First-principles data

According to r2SCAN with semicore states, an O atom (bonded to 2 In and 2 Zn at 1.99 to 2.27 Å) in amorphous In-Zn oxide (In:Zn = 1:3) (defect-free, quenched sample 6) (remark: such values missed their lab check; a learned potential made the glass) has an oxygen-17 quadrupolar coupling C_Q of 2.43 MHz.
According to r2SCAN+rVV10 on rev-vdW-DF2 geometries, an ordered monolayer of the phosphonic acid C6H7O3P (R-PO(OH)2 → RPO3* + H2, R = phenyl) on bare Ag(111) (3.47 molecules per nm², 1 per cell) (remark: not checked against measurements) has a SAM formation energy per molecule vs the unfunctionalized surface and gas-phase precursor (negative if exothermic) of -0.56 eV and a surface work function prior to functionalisation of 4.51 eV.
At the ωB97M-V//r2SCAN+rVV10 level, the reaction O-GaEt2* + H2O → O-GaEt(OH)* + C2H6 (co-reactant's ligand exchange; following O-H* + GaEt3 → O-GaEt2* + C2H6; the grafted Ga is bonded to one O and one OH of the surface) on hydroxylated monoclinic HfO₂(1̄11) with 2.3×10¹⁴ cm⁻² terminal and 2.3×10¹⁴ cm⁻² bridging OH groups (1.31 nm² surface cell) (remark: r2SCAN+rVV10 missed its lab check on barriers; a higher saddle may lie on the way; the barrier may be largely the molecule's release from another site; the saddle covers only a later part of the step) shows an E_a from the adsorbed state of 1.55 eV and a transition state energy with respect to the isolated reactants of 0.14 eV.
At the harmonic transition-state theory on rev-vdW-DF2 level, CH₂NH₂* → CH₂NH* + H* on the Al-terminated Ni₂Al₃(101̄1) surface (remark: this method missed its lab check on barriers) shows a log10 of the forward rate constant in s⁻¹ at 200 °C of 4.3, a log10 of the forward rate constant in s⁻¹ at 300 °C of 5.9, a log10 of the forward rate constant in s⁻¹ at 400 °C of 7.0 and a lg(k_rev/s⁻¹) at 300 °C, site-normalised, unit coverages of 1.6.
According to r2SCAN, a Zn atom (with a share of the trapped electrons; neighbours O at 1.96, 1.96 and 1.97 Å; H at 1.61 Å; nearest metal Zn at 2.83 Å; 1.61 Å from the defect) at an O vacancy holding one H (charge -1; as H on metal; the missing O was bonded to 2 In and 2 Zn; nearest metals Zn at 1.5 Å, In at 1.7 Å, Zn at 2.1 Å, In at 2.5 Å and In at 3.5 Å) in amorphous phase of In-Ga-Zn-O with 2:1:3 cation stoichiometry (remark: such values missed their lab check; a learned potential made the glass; it may ionize in a larger cell; metals trap two of the electrons, and in HSE06 such forms are almost never as stable as charge +1) has a C_Q(⁶⁷Zn) of 21.5 MHz and a quadrupolar asymmetry of 0.67.
According to ωB97M-V/SMD//B3LYP-D4, Si–Br bond rupture by F⁻(aq) in the post-halogen-etch silicon model cluster Si(SiH₃)₃–Br (no additional explicit H2O molecules, 1 mol/L etchant, direct route without an adduct) (remark: this method missed its lab check; with so few waters the separated reactants lie too high, so the etchant seems too reactive) has a ΔG(separated reactants → reactant complex) at 25 °C of 16.4 kJ/mol and a G_rel of the product complex (25 °C, reference: infinitely separated reactants) of -120.4 kJ/mol.
According to G0W0@ωB97X-D3(BJ)//ωB97X-D3(BJ), gaseous SiCl2(OMe) (name: dichloro(methoxo)silicon) (remark: not checked against measurements) has a binding energy of the occupied level numbered 13 from the HOMO, degenerate sets counted once of 16.0 eV, a binding energy of the occupied level numbered 14 from the HOMO, degenerate sets counted once of 16.4 eV, a binding energy of the occupied level numbered 15 from the HOMO, degenerate sets counted once of 18.2 eV, a binding energy of the occupied level numbered 16 from the HOMO, degenerate sets counted once of 23.3 eV, a binding energy of the occupied level numbered 17 from the HOMO, degenerate sets counted once of 25.3 eV and a binding energy of the occupied level numbered 18 from the HOMO, degenerate sets counted once of 25.9 eV.
According to r2SCAN+rVV10, initially bare β-Si3N4(10-10), after replacing 2.3 N per nm² by 3 Br each (1.32 nm² cell) (remark: a rebuilt layer, which a real surface needn't reach) has a mean net atomic charge (Bader) of added Br with 1 Si neighbours of -0.71 e and a mean bonded Br-Si interatomic distance, added Br attached to 1 Si of 2.207 Å.
According to LAK on r2SCAN geometries, a Zn atom (bonded to 4 O at 1.94 to 2.23 Å) in non-crystalline Ga-Zn oxide of metal composition Ga:Zn = 1:5 (quenched, defect-free, sample ID 3) (remark: such values missed their lab check; a learned potential made the glass) has a C_Q(⁶⁷Zn) of 21.8 MHz.
According to r2SCAN with semicore states, a Ga atom (bonded to 4 O at 1.83 to 1.88 Å) (the lower in coupling of 2 such) in amorphous phase of In-Ga-Zn-O with 1:1:4 cation stoichiometry (quenched, defect-free, sample ID 5) (remark: such values missed their lab check; a learned potential made the glass) has a ⁷¹Ga C_Q of 13.2 MHz.
According to ωB97M-V//ωB97X-D3(BJ), the gas-phase dissociation InMe2(iPr-amd)⁻ (rearranged) → InMe2⁻ + iPr-amd (iPr-amd: N,N'-diisopropylacetamidinato) (remark: not checked against measurements; the ion is at best metastable) has a dissociation energy at 0 K of 2.38 eV.
According to HSE06 ΔSCF on r2SCAN+rVV10 geometries, a surface O atom (bonded to H and Al, and to Nb of the adsorbate; donating an H bond to O; 0.8 Å above the adsorbate-free surface's top heavy atom) beside intact adsorbed NbCl5 on hydroxylated α-Al₂O₃(0001) surface with 15.3 bridging OH groups per nm² (surface coverage 0.73 nm⁻²) (remark: its lab check passed, but had no case like this; a bond of the surface opens) has an O 1s binding energy (referenced to the vacuum level of the adsorbate-free surface, calibrated to one measured line) of 535.72 eV and a ΔBE(O 1s) vs. the substrate peak of 1.56 eV.
At the PBEsol level, randomly placed Ti atoms on Ta sites in Ta in Im-3m (25.0 per 100 lattice sites) shows a shortest Ti–Ti distance of 2.78 Å, a shortest Ti–Ta distance of 2.77 Å and a shortest Ta–Ta distance of 2.76 Å.
According to PBEsol ΔSCF on HSE06 geometries, a Si atom (bonded to 4 O at 1.60 to 1.63 Å; bonded to the added O; 1.7 Å into the amorphous SiO2 from the SiO2/HfO2 interface nearest the channel's upper face) at interstitial O (charge -2; 3.1 Å into the amorphous SiO2 from the SiO2/HfO2 interface nearest the channel's upper face) in a stack of HfO2/SiO2 on Si(001) (remark: atoms' shifts narrowly missed their lab check; one small model of the interface; includes a wider rearrangement of the stack; atoms move off their sites; the frozen core made Si's shifts 12% too large in test molecules) has a ΔE_B(Si 2p) relative to the same atom in the defect-free system of -0.54 eV, a ΔE_B^initial(Si 2p) vs. the same atom without the defect of -0.61 eV and a final-state (screening) contribution to the Si 2p binding energy shift relative to the same atom in the defect-free structure of 0.07 eV.
At the r2SCAN+rVV10 with HSE06 band edges + a hydrogenic model with r2SCAN's band mass level, Er on Mo's site in 3R-MoS2 in R3m (in the growth that favours it most, with chemical potentials relative to the elements of -5.88 eV for Er and -2.91 eV for Mo) (remark: the guest's 4f shell is frozen; not checked against measurements) shows an E_form at the VBM (q = 0) of 3.83 eV.
At the r2SCAN level, an O atom (bonded to 1 Ga and 2 Zn; 3.83 Å from the defect) at an O vacancy (charge 0; the missing O was bonded to 1 Ga and 3 Zn; nearest metals Zn at 1.5 Å, Ga at 2.2 Å, Zn at 2.4 Å, Zn at 2.6 Å and Ga at 3.1 Å) in amorphous In-Ga-Zn oxide (In:Ga:Zn = 1:3:6) (remark: such values missed their lab check; a learned potential made the glass; it may ionize in a larger cell; the sign means little, as η is near 1) shows an oxygen-17 quadrupolar coupling C_Q of -4.89 MHz and a quadrupolar asymmetry of 0.94.
At the ωB97M-V/C-PCM//B3LYP-D4 level, Si-Si back-bond oxidation of corner Si(OH)-Si on an H-saturated Si10 cluster mimicking a (111) silicon face, by H₂O₂ and NH₃ in water (stepwise oxidation by 1 molar preassociated etchant with 3 added explicit waters) (remark: this method missed its lab check; the change with temperature is unreliable; rough, as its top isn't a saddle) shows a common logarithm of the transition-state theory (TST) rate per bond per second with 1 molar pre-associated etchant at 80 °C of 2.0.
At the ωB97M-V//ωB97X-D3(BJ) level, gaseous Co(MeCp)(C4H6)⁻ (rearranged, anion of: (butadiene)(methylcyclopentadienyl)cobalt) (remark: a ground state's spin is unsure) shows a spin multiplicity of the ground state of 2.
At the r2SCAN level, an O atom (bonded to 2 In and 2 Zn; 3.60 Å from the defect) at an O vacancy holding one H (charge +1; as H on metal; the missing O was bonded to 3 In and 1 Zn; nearest metals In at 2.3 Å, In at 2.4 Å, In at 2.4 Å, Zn at 2.7 Å and In at 2.9 Å) in non-crystalline In-Zn oxide of metal composition In:Zn = 2:1 (remark: not checked against measurements; a learned potential made the glass; the structure isn't a minimum in HSE06; includes a lasting rearrangement of the glass; without the cell's charged background, about 0.2 eV higher per unit of positive charge; with the core hole its sign may differ) shows an initial-state O 1s core-level binding energy shift relative to the O average in the defect-free film of 0.08 eV and an initial-state chemical shift of the O 1s XPS binding energy from the same atom's defect-free value of -0.43 eV.
According to r2SCAN+rVV10 on rescaled rev-vdW-DF2 geometries, outward N diffusion at Cu(110) (N_sub → N_ads at 1.8 atoms nm⁻², minimum-energy sites, subsurface site taken within the first 2.15 Å) (remark: the same calculation in rev-vdW-DF2 missed its lab check; a host atom moved far off its site) has an overall ΔE‡ (no ZPE correction) of 0.02 eV.
At the r2SCAN level, a substitutional sodium impurity at the gallium site (Na_Ga) in gallium arsenide (spin magnetic moments of 0 and 1 μB in charge states 0 and -1, respectively) (remark: the spin is unsure; may be a broken-symmetry spin state; depends on the cell's size; such values missed their lab check) shows an effective harmonic phonon energy of the q = 0 potential energy curve in the 0/-1 configuration coordinate diagram of 5 meV, an energy released on relaxing charge state -1 from the equilibrium geometry of charge state 0 to its own of 0.08 eV, a S_HR in charge state -1, from the geometry of charge state 0 of 7.7, an effective harmonic phonon energy of the q = -1 potential energy curve in the 0/-1 configuration coordinate diagram of 9 meV and an emission linewidth at 0 K for electron capture by the 0 charge state of 0.06 eV.
At the harmonic transition-state theory on r2SCAN+rVV10//rev-vdW-DF2 level, the reaction MoO2(acac)2* → MoO2(acac)* + acac* on Mo(321) (acac: acetylacetonate) (remark: the same calculation in rev-vdW-DF2 missed its lab check on barriers; the barrier may be far too high, as the path may not begin at the reactant's lowest pose; no saddle, as the path falls straight to the products) shows a log10 of the forward rate constant in s⁻¹ at 200 °C of 6.6, a log10 of the forward rate constant in s⁻¹ at 300 °C of 7.8, a log10 of the forward rate constant in s⁻¹ at 400 °C of 8.7 and a lg(k_rev/s⁻¹) at 300 °C, site-normalised, unit coverages of -10.1.
At the r2SCAN + Kubo-Greenwood on PBEsol geometries level, disorder due to antisite defects in Al₃Ru₂ in I4/mmm, No. 139 (Bragg–Williams S = 0.90 (1 perfect order, 0 complete disorder), ferromagnetic initial moments, no thermal vibrations, orientationally averaged, spin-up and spin-down channels conducting in parallel) (remark: not checked against measurements; spin mixing could raise it; some moments ended antiparallel, which may not be the lowest order; this functional tends to overestimate metals' moments; relaxed without spin) shows a residual resistivity ρ_0 of 215 micro-ohm cm.
At the rev-vdW-DF2 on r2SCAN+rVV10 geometries level, the reaction Si-C + H2S → Si-SH + H-C of one molecule with one Si-C bond in amorphous silicon oxycarbide with 9% C and no H (modelled as Si42C10O64) (at one 1.93 Å bond picked as typical, with the attacked Si bonded to 2 O and 2 C, and the leaving C to 4 Si at angles of 108°, 111° and 127° to the bond) (remark: barely checked against measurements; the glass is a bond-switching model; probably about 0.2 eV too low, to judge by coupled cluster on molecules) shows a TS energy (relative to the isolated molecule and bare glass) of 2.96 eV and an activation barrier ΔE‡ referenced to the molecule's most stable precursor state at the bond of 3.37 eV.
According to HISS, germanium dangling bond with two Ge neighbors and one O neighbor, near the interface between Ge(001) and GeO₂ (0.9 Å into the Ge from interface 1, total charge 0, reaction: Ge-H + NH3 → Ge-NH2 + H2) (remark: one path at one site in one model; the bonds that change differ from those named; an end point may not be fully relaxed; may include a change elsewhere in the stack; not checked against measurements) has a final-state energy relative to the isolated neutral passivated site and gas-phase NH₃ of 0.25 eV.
At the detailed balance with unit sticking on optB88-vdW//rev-vdW-DF2 level, Mo(PF₃)₆(ads) on Mo₅Si₃(110) with Si termination (remark: the same calculation in rev-vdW-DF2 missed its lab check on binding energies) shows a log10(k_des/s⁻¹) at 200 °C of 11.0, a log10(k_des/s⁻¹) at 300 °C of 12.0 and a log10(k_des/s⁻¹) at 400 °C of 12.8.
According to r2SCAN, an O atom (bonded to 1 In and 2 Ga; 1.79 Å from the defect) at interstitial H (charge -1; as a hydroxyl; nearest metals Ga at 2.4 Å, In at 2.6 Å, Ga at 2.7 Å, Ga at 2.9 Å and Ga at 2.9 Å) in amorphous In-Ga oxide (In:Ga = 1:5) (remark: not checked against measurements; a learned potential made the glass; metals trap two of the electrons, and in HSE06 such forms are almost never as stable as charge +1; without the cell's charged background, about 0.2 eV higher per unit of positive charge; with the core hole its sign may differ) has an initial-state O 1s core-level binding energy shift relative to the O average in the defect-free film of -0.27 eV and an initial-state chemical shift of the O 1s XPS binding energy from the same atom's defect-free value of 0.14 eV.
According to r2SCAN+rVV10, the reaction O-SnI3* + H2O → O-SnI2(OH)* + HI (co-reactant's ligand exchange; following O-H* + SnI4 → O-SnI3* + HI; the grafted Sn is bonded to one O of the surface) on α-cristobalite SiO2(101) with 4.9 single silanols per nm² (1.63 nm² cell) (remark: the saddle may be that of another motion) has a ZPE contribution to E_a (from the adsorbed state) of -0.08 eV and a ZPE(TS) − ZPE(separated reactants) of 0.05 eV.
According to PBE0-D3(BJ) on r2SCAN+rVV10 geometries, the reaction Si-N + HBr → Si-Br + H-N of one molecule with one Si-N bond in amorphous Si₄O₅N₂ network (one representative 1.73 Å bond, attacked Si coordinated by 3 O and 1 N, leaving N by 3 Si at 111° and 117° to that bond) (remark: a learned potential made the glass; the highest of 2 saddles; the attacked bond doesn't fully break) has a calculated electronic gap of the cell at k = 0 in the transition state (TS) of 5.49 eV.
According to B3LYP-D4/C-PCM, the first intermediate in the aqueous cleavage of the Si-O bond of SiF3-OAl(OH)2(H2O) (a cluster model of a silicate of Al) by acid hydrolysis with H3O⁺ (3 further explicit waters, etchant at 1 mol/L, associative path; at this point: adduct) has a Si–O_LG distance (LG: leaving group) of 1.615 Å.
According to rev-vdW-DF2, a 2-atom rhodium nucleus on the clean monoclinic WO₃(001) surface (most stable structure located, not reacted with the substrate) (remark: the same calculation in r2SCAN+rVV10 missed its lab check; an atom lies within the surface; a cluster changed between flat and heaped in this method) has a per-atom dissociation energy of the supported cluster into isolated adatoms of 0.08 eV, a reaction energy for cluster(N) → cluster(N−1) + isolated adatom, all adsorbed of 0.15 eV, an energy per metal atom referenced to the bulk phase of the metal of 2.65 eV and an E_bind per atom, free-atom reference (positive = stable) of 3.46 eV.
According to ωB97M-V/SMD//B3LYP-D4, the first transition state in the aqueous oxidation of the Si-Si bond of Si(OH)-Si at a corner of a ten-atom cage cut from silicon and capped with H, as on a (111) face (a cluster model of silicon) by H2O2 with HCl (3 further explicit waters, etchant at 1 mol/L, its parts already together, multistep oxidation; at this point: Si-O forms and H transfer) has a Si-Si Wiberg bond order (bond to the leaving group) of 0.92, an IAO atomic charge at the Si centre of 0.68 e, a net atomic charge of the leaving Si from IAO population analysis of 0.19 e and a WBI(Si–O, forming) of 0.27.